First-principles data

According to HSE06 hybrid DFT, two H atoms trapped in an O vacancy in low-density amorphous InGaZnO4 (ρ = 4.75 g/cm³) (average over sites) (remark: a learned potential made the glass; not checked against measurements) has a lowest single-hop barrier (charge 0, H moves among the metals) of 0.79 eV.

At the HSE06 hybrid DFT level, hydrogen interstitial defect in a-Ga-Sn-O, Ga/Sn = 1/1 (average over sites) (remark: a learned potential made the glass; not checked against measurements; only 5 of 12 sites gave a value) shows a lowest single-hop barrier (charge -1, from H on metal to a hydroxyl) of 0.62 eV.

According to HISS, oxygen vacancy in amorphous In–Ta–O (In:Ta = 5:1) (average over sites) (remark: a learned potential made the glass; not checked against measurements) has a lowest single-hop barrier (charge +2, the vacancy moves) of 0.68 eV.

According to DD-PBE0, a single H trapped at an O vacancy in amorphous In–Mg–O with an In:Mg cation ratio of 5:1 (average over sites) (remark: a learned potential made the glass; not checked against measurements) has a lowest single-hop barrier (charge +1, from H on metal to a hydroxyl) of 1.14 eV.

At the HSE06 hybrid DFT level, substitutional Cl on the O site in amorphous In-Zn-O (In:Zn = 1:2) (average over sites) (remark: a learned potential made the glass; not checked against measurements; a lower hop is often missed; one hop doesn't show how mobile it is) shows a lowest single-hop barrier (charge +1, Cl moves to another place) of 1.94 eV.

At the DD-PBE0 level, interstitial O2 in amorphous In-Ga-O (In:Ga = 1:5) (average over sites adjacent to voids) (remark: a learned potential made the glass; not checked against measurements; only 4 of 8 sites gave a value; it may sooner change its charge at most sites; a lower hop is often missed; one hop doesn't show how mobile it is; the sites that gave a value needn't be typical) shows a lowest single-hop barrier (charge 0, O2 moves to another place) of 2.08 eV.

At the HSE06 (relaxed in HSE06) level, Cl on O's site in amorphous In-Ga oxide (In:Ga = 1:2) (mean over sites) (remark: a learned potential made the glass; not checked against measurements; a lower hop is often missed; one hop doesn't show how mobile it is) shows a lowest single-hop barrier (charge +1, Cl moves to another place) of 1.96 eV.

According to HSE06 (relaxed in HSE06), hydrogen interstitial defect in a-In-Sn-O, In/Sn = 9/1 (average over sites) (remark: a learned potential made the glass; not checked against measurements) has a lowest single-hop barrier (charge +1, the proton moves to another O) of 0.60 eV.